{"compound": "SnNiLa2O6", "space_group": "P2_1/c, No. 14", "method": "r²SCAN+U and HSE06", "wavenumber ν̃ of the most intense IR line [cm-1]": 357, "maximum IR mode intensity [km/mol]": 1444, "IR intensity summed over all modes [km/mol]": 7965, "highest polar LO phonon frequency [cm-1]": 642}
{"compound": "CuCoGaO4", "space_group": "Imma", "system": "at 300 K", "method": "r²SCAN+U", "frequency ω at which the normalized cumulative κL reaches 50% [cm-1]": 71, "frequency ω at which the normalized cumulative κL reaches 90% [cm-1]": 163}
{"compound": "Cu3PSe2S2", "space_group": "Pmn2_1, No. 31", "method": "HSE06 + SOC", "Seebeck coefficient S (undoped, DOS scattering, 900 K) [uV/K]": 112}
{"compound": "FeB-type YNi", "space_group": "Pnma", "method": "r2SCAN", "relative increase in electrical resistivity with temperature at 300 K [% per K]": 0.35, "resistivity ρ at T = 77 K [micro-ohm cm]": 6.4, "300 K resistivity of a 8 nm line along the most conductive of the three axes [micro-ohm cm]": 40, "current-weighted carrier mean free path ℓ (300 K) [nm]": 4.8, "transport relaxation time τtr (Drude model, 300 K) [fs]": 11, "electronic thermal conductivity κe at 300 K estimated using the Wiedemann-Franz law [W/m-K]": 21}
{"compound": "BiAgBa", "space_group": "P6_3/mmc, No. 194", "method": "r²SCAN+rVV10", "average linear thermal expansivity at T = 300 K [ppm/K]": 14.5, "mean CLTE, 300 K to 1000 K [ppm/K]": 14.7, "fully quasi-harmonic thermal expansion coefficient at 300 K [ppm/K]": 15.9, "average Gruneisen parameter at 300 K": 1.30, "thermal pressure slope αV·KT at 300 K [MPa/K]": 1.6, "relative volume increase due to zero-point motion [% of volume]": 0.28}
{"compound": "Rh2SrP2", "space_group": "I4/mmm, No. 139", "method": "r2SCAN", "relative increase in electrical resistivity with temperature at 300 K [% per K]": 0.37, "resistivity ρ at T = 77 K [micro-ohm cm]": 5.8, "300 K resistivity of a 8 nm line along the most conductive of the three axes [micro-ohm cm]": 45, "current-weighted carrier mean free path ℓ (300 K) [nm]": 4.0, "transport relaxation time τtr (Drude model, 300 K) [fs]": 6.9, "electronic thermal conductivity κe at 300 K estimated using the Wiedemann-Franz law [W/m-K]": 20}
{"compound": "MnBa2Si2O7", "space_group": "P-42_1m, No. 113", "method": "r²SCAN+U", "nearest-neighbour Si–O distance [Å]": 1.60, "nearest-neighbour Mn–O distance [Å]": 2.05, "nearest-neighbour Ba–O distance [Å]": 2.69}
{"compound": "Al5CuSe8", "space_group": "F-43m, No. 216", "method": "r2SCAN", "remark": "without LO-TO splitting", "highest optical phonon frequency at Γ [cm-1]": 391}
{"compound": "AuGaO2", "space_group": "R-3m", "system": "at 300 K", "method": "r2SCAN", "frequency ω at which the normalized cumulative κL reaches 50% [cm-1]": 79, "frequency ω at which the normalized cumulative κL reaches 90% [cm-1]": 212}
{"compound": "Sr3GeO5", "space_group": "P4/ncc", "system": "at 300 K", "method": "r2SCAN", "percentage ratio of third-order to harmonic forces under classical thermal sampling": 16, "percentage of the inverse lifetime of heat-carrying phonons due to four-phonon collisions": 13, "off-diagonal contribution to lattice thermal conductivity in percent": 26}
{"compound": "Zr2O9As2", "space_group": "C2/m, No. 12", "method": "r2SCAN", "one-dimensional rms displacement of Zr atoms at 298 K [Å]": 0.069, "one-dimensional rms displacement of As atoms at 298 K [Å]": 0.071, "one-dimensional rms displacement of O atoms at 298 K [Å]": 0.106}
{"compound": "Zn7CaO8", "space_group": "P3m1, No. 156", "method": "r2SCAN", "cV(298 K) [J/g·K]": 0.513}